crystal & space group & system & theory & remark & result \\
\hline
second transition state in the aqueous cleavage of the Si-Si bond of SiF2-Si on an edge of a ten-atom cage cut from silicon and capped with H, as on a (100) face (a cluster model of silicon) by F⁻ & - & 3 further explicit waters, etchant at 1 mol/L, associative path; at this point: Si-O forms and Si-Si breaks & B3LYP-D4/C-PCM & - & Si-Si distance (bond to the leaving group) 3.763 Å; magnitude of the imaginary frequency 156 cm-1; Si-O distance (forming bond) 2.260 Å; angle between the forming bond and the bond to the leaving group 98 degrees \\
a free-standing (110) film of 8 cation layers cut from polar orthorhombic (Pca21) HfO2 & - & polar axis c, in-plane lattice relaxed, with areas as cut, bare & one-shot HSE06 on r²SCAN+rVV10 orbitals and geometries & this method missed its lab check; the k-mesh can miss a band edge & ionisation energy (from the bulk band edge, mean of both faces) 7.07 eV \\
Mo (110), bare & - & MoCl5 adsorbed on a full inhibitor layer of acetone (bound by acetone → C3H5O* + ½ H2; 4.6 per nm²), 1.54 nm² of surface per supercell & transition-state theory on r²SCAN+rVV10 & not checked against measurements; each molecule is taken to wait as the bound ion; the adsorbed precursor is ionized, so this holds only at about one per cell; with estimated vibrations & Arrhenius activation energy of molecular desorption (400 °C) 1.74 eV; log10 of the prefactor of molecular desorption in s⁻¹ (400 °C) 16.8; log10 of the rate constant of molecular desorption in s⁻¹ (250 °C) 0.1; log10 of the rate constant of molecular desorption in s⁻¹ (400 °C) 3.8; log10 of the rate constant of molecular desorption in s⁻¹ (550 °C) 6.2 \\
one Ne atom on free-standing monolayer h-BN with a six-atom hole (one ring) whose 6 rim atoms each carry one H & - & - & rev-vdW-DF2 on r²SCAN+rVV10 geometries & r2SCAN+rVV10 missed its lab check on the few such cases measured; partly strain, at r2SCAN+rVV10's lattice constant & energy relative to the free gas (at the transition state for passing through) 0.72 eV; barrier to pass through the sheet from its physisorption well 0.76 eV \\
clean Si0.75Ge0.25(001)-(2×1) with ain-plane = a_Si (ε = −1.0%) & - & reaction Ge (adatom) + Si (top layer) → Ge (top layer) + Si (adatom) (an adatom's exchange into the top layer), slab model with a 2.36 nm² lateral cell & transition-state theory on RPBE//r²SCAN+rVV10 & not checked against measurements; a spin crossing wasn't calculated; one random arrangement of the alloy & log10 of the rate constant of crossing the barrier in s⁻¹ (400 °C) 3.9; log10 of the rate constant of crossing the barrier in s⁻¹ (600 °C) 6.0; log10 of the rate constant of crossing the barrier in s⁻¹ (800 °C) 7.3; log10 of the rate constant of crossing the barrier in s⁻¹ (1000 °C) 8.2 \\
amorphous InGaZnO4 with a low mass density of 5.24 g cm⁻³ & - & In atom (with a share of the trapped electrons; neighbours O at 2.08, 2.30, 2.40 and 2.42 Å; nearest metal Zn at 2.78 Å; 4.0 Å from the defect) at interstitial H (charge -1; as a hydroxyl; nearest metals Ga at 2.4 Å, Zn at 2.5 Å, Ga at 2.6 Å, Zn at 2.6 Å and Zn at 3.0 Å) & DFT-r2SCAN & a learned potential made the glass; metals trap two of the electrons, and in HSE06 such forms are almost never as stable as charge +1; includes a lasting rearrangement of the glass & gain of s electrons in the atom's sphere (relative to the same atom without the defect) 0.19 \\
amorphous Ta2O5 with 4.7 OH/nm² & - & reaction MoCl5 → MoCl4* + Cl* at a full inhibitor layer of ethanol (bound by EtOH + OH* → C2H5O* + H2O; 4.7 per nm²), less one molecule per cell,, cell footprint 1.27 nm², gas pressure set to 10 Pa & transition-state theory on optB88-vdW//r²SCAN+rVV10 & not checked against measurements; from a constrained structure, not a true saddle; one patch of a glass that a learned potential made; the slab has a lower form; with estimated vibrations & log10 of the rate constant of the reaction from the adsorbed state in s⁻¹ (400 °C) 4.2 \\
reaction Ru(tmm)(CO)3* → Ru(CO)3* + tmm* on Ru(0001) precovered with 3.1 tmm per nm² & - & 1.59 nm² cell, tmm: trimethylenemethane & harmonic transition-state theory on optB88-vdW//rev-vdW-DF2 & the same calculation in rev-vdW-DF2 missed its lab check on clean surfaces' barriers; only an estimate, as no saddle converged; may be too fast, as any rise to the separated fragments isn't counted & log10 of the forward rate constant in s⁻¹ (200 °C) -19.9; log10 of the forward rate constant in s⁻¹ (300 °C) -14.9; log10 of the forward rate constant in s⁻¹ (400 °C) -11.4; log10 of the reaction probability per collision from the gas (300 °C, if the layer doesn't block it) -26.5 \\
Br–Nb pair (neutral atoms, isolated) & - & lowest-energy electronic solution found, vs. two non-interacting atoms & scalar-relativistic Hartree-Fock & not checked against measurements & interaction energy (1.3 Å apart) 56.16 eV; interaction energy (1.4 Å apart) 37.21 eV; interaction energy (1.5 Å apart) 24.41 eV; interaction energy (1.6 Å apart) 15.64 eV; interaction energy (1.8 Å apart) 5.235 eV; interaction energy (2 Å apart) 0.271 eV \\
cubic Mo3Al & Pm-3n & Mo_i center & PBEsol + transition-state theory with r²SCAN vibrations & the same calculation in r2SCAN missed its lab check on diffusion in compounds & log10 of the defect's own diffusion coefficient in cm²/s at 300 °C -5.8 \\
Ba- and Ta-codoped o-ZrO2 (Pca2₁), Ba at 3.12% and Ta at 6.25% of the cation sublattice & - & stress-free, Zr29Ta2BaO64 SQS supercell, one configuration & r²SCAN+rVV10 & not checked against measurements & mean optical permittivity 5.09 \\
chain-C6 adsorbed on Al-terminated γ-TiAl(110) & - & chain-C6: a chain of bare carbon atoms & optB88-vdW//rev-vdW-DF2 & the same calculation in rev-vdW-DF2 missed its lab check & formation energy (against CH4(g) and H2(g)) 7.71 eV \\
substitutional Br at the Si site 2.1 Å below the Sc-terminated ScSi(010) surface & - & axes c < a < b & rev-vdW-DF2 & this method missed its lab check on pure metals & substitution energy (Br taken from gaseous HBr minus ½ H2, Si returned to solid Si) 0.93 eV; segregation energy (from the like site 5.4 Å deep, negative if this site is favored) -0.36 eV \\
gas-phase dissociative electron attachment e⁻ + Si(vinyl)Cl3 → Si(vinyl)Cl2⁻ + Cl & - & - & ωB97M-V//ωB97X-D3(BJ) & not checked against measurements & thermochemical threshold energy at 0 K 2.42 eV \\
amorphous SiO2 with 4.1 OH/nm² & - & band of the O-H stretch of hydrogen-bonded OH bonded to Si (the highest in wavenumber of 3 such; one mode per cell) at the reacting site after the step O-H* + Hf(NEtMe)4 → O-Hf(NEtMe)3* + HNEtMe, computational cell 1.5 nm² in area & r²SCAN+rVV10 & such values missed their lab check in r2SCAN+rVV10; one small patch, and a learned potential made the glass; the product may have lower forms; rough for a hydrogen-bonded group & anharmonic wavenumber (Morse estimate) 3196 cm-1 \\
gas-phase reaction YH2(OH)⁻ → YH2 + OH⁻ & - & - & ωB97M-V//ωB97X-D3(BJ) & not checked against measurements & dissociation energy at 0 K 4.49 eV \\
CpH adsorbed on Mo/Si-terminated tetragonal MoSi2(110) & - & - & r²SCAN+rVV10//rev-vdW-DF2 & the same calculation in rev-vdW-DF2 missed its lab check on binding energies & harmonic free energy of adsorption at 10 Pa (200 °C) -0.50 eV; harmonic free energy of adsorption at 10 Pa (300 °C) -0.21 eV; harmonic free energy of adsorption at 10 Pa (400 °C) 0.08 eV \\
free-standing (110) slab of nonpolar orthorhombic (Pbcn) Hf0.5Zr0.5O2 with 3 cation layers & - & Miller indices referred to a 5.0 × 5.7 × 5.2 Å cell, alternating Hf and Zr planes, clean surface & r²SCAN+rVV10 & not checked against measurements & surface energy (mean of both faces) 1.73 J/m2; energy relative to the bulk monoclinic (P21/c) phase 840.3 meV per cation; energy of the crystal that it was cut from relative to the bulk monoclinic (P21/c) phase 131.8 meV per cation; magnitude of the difference between its faces' vacuum levels 0.00 eV \\
(110) NiAl with 1.1 F nm⁻² on its terrace & - & etch step *AlF2 + *F → AlF3(g) (the Al is an adatom, and takes F from the terrace), periodic surface cell, 0.92 nm² in area & transition-state theory on RPBE//r²SCAN+rVV10 & not checked against measurements; another form of the site takes a further ligand with no barrier; the products lie above the transition state & log10 of the rate constant of crossing the barrier in s⁻¹ (25 °C) 11.6; log10 of the rate constant of crossing the barrier in s⁻¹ (250 °C) 11.9; log10 of the rate constant of crossing the barrier in s⁻¹ (600 °C) 12.0 \\
free-standing (100) slab of monoclinic (P21/c) ZrO2 with 6 cation layers & - & Cl substituted for O at 2 Cl per O, 1 O replaced per 28 Å² on each face & r²SCAN+rVV10 & not checked against measurements & change from the bulk in the spacing between cation layers 1 and 2 (counted from the surface, mean of both faces) 1.3 %; change from the bulk in the spacing between cation layers 2 and 3 (counted from the surface, mean of both faces) 0.1 %; change from the bulk in the spacing between cation layers 3 and 4 (counted from the surface, mean of both faces) 0.2 % \\
gas-phase reaction MoO2Br2 + Si(NH2)4 → MoO2(NHSi(NH2)3)Br + HBr & - & second reactant: a molecular model of an amino group; surface modeled: silicon nitride & r²SCAN-D4//ωB97X-D3(BJ) & not checked against measurements; the saddle lies below the separated products; another of the model's groups binds in the highest saddle, which may lie too low & activation enthalpy at 298 K (from separated reactants, singlet path) -13.0 kJ/mol \\
free-standing InSe monolayer with Br at the Se site & - & - & dielectric-dependent range-separated hybrid r²SCAN & - & most stable charge with Fermi level in mid gap 1 e; highest stable charge 1 e; lowest stable charge -1 e \\
initially clean amorphous Al2O3 with 0.9 O atoms per nm² each replaced by 2 Cl & - & reaction O(surface) + 2 HCl(g) → 2 Cl(surface) + H2O(g), periodic surface cell, 1.11 nm² in area & (RPA+rSE)@PBEsol//r²SCAN+rVV10 & not checked against measurements; a rebuilt layer, which a real surface needn't reach; one patch of a glass that a learned potential made & mean reaction energy (from zero up to this coverage) -2.04 eV \\
O2 on CH2CHCH2-precovered Ir(111) (2.9 CH2CHCH2/nm²) & - & slab area 1.03 × 10⁻¹⁴ cm² per cell & optB88-vdW//rev-vdW-DF2 & the same calculation in rev-vdW-DF2 missed its lab check on clean surfaces & adsorption energy (negative if bound) -1.85 eV; change in adsorption energy from the clean surface (positive if weaker) -0.25 eV \\